Computed values

RPBE predicts that Au at the Σ3 (110) twist grain boundary in bcc Mo (one solute atom per 0.84 nm²) (remark: only its sign in r2SCAN was checked against measurements) has a solute-induced change in the work of separation per solute atom in the Rice-Wang model, lowest-energy site on either fracture surface (negative = embrittling) of -1.53 eV. RPBE gives Li segregant at the N-terminated Cu(111)/TiN(111) coincidence interface (solute coverage 1 atom per 0.66 nm², 4:3 coincidence cell, 30° rotation, TiN strained -2.4% and -2.4%) (remark: the same calculation in r2SCAN missed its lab check; an idealized interface, with no sites tried inside the TiN) a free-surface minus interface segregation energy per solute atom (Rice-Wang, negative = embrittling), with the solute on the TiN fracture surface of -1.24 eV. r2SCAN meta-GGA gives interstitial C at the coincidence interface of Si-terminated CoSi2(111) with β-Si3N4(0001) (one solute atom per 0.49 nm², matched at 4:1 surface cells, rotated by 0°, Si3N4 strained by -1.2% and -1.2%) (remark: this method missed its lab check; an idealized interface, with no sites tried inside the Si3N4; it's nearly two separate defects in one place; depends on the coverage, as the cell is narrow; the fracture surfaces are metastable; holds only for this coverage, as the guest rebuilds the face; includes a transfer of charge that parted faces wouldn't have) a free-surface minus interface segregation energy per solute atom (Rice-Wang, negative = embrittling), with the solute on the Si₃N₄ fracture surface of -1.00 eV and a change in work of separation per unit area, solute on the Si₃N₄ fracture surface of -0.33 J/m2. r2SCAN meta-GGA predicts that W substituting for Si at the tetragonal MoSi₂(110)/Ti-terminated TiN(111) coincidence interface (solute coverage 1 atom per 0.71 nm², 4:9 coincidence cell, 0.1° rotation, TiN strained 0.9% and 0.6%) (remark: this method missed its lab check; an idealized interface, with no sites tried inside the TiN; the conductor would break within itself first) has a free-surface minus interface segregation energy per solute atom (Rice-Wang, negative = embrittling), with the solute on the TiN fracture surface of 2.26 eV and a change in work of separation per unit area, solute on the TiN fracture surface of 0.51 J/m2. DFT (PBEsol) gives phosphorus at the Σ9 (114)[1-10] symmetric tilt grain boundary in fcc copper (1.08 nm² per solute atom) (remark: only its sign in r2SCAN was checked against measurements; the fracture surfaces are metastable) a Δ(2γ_int) per solute atom in the Rice-Wang model, solute in the as-cleaved position (negative = embrittling) of -0.49 eV.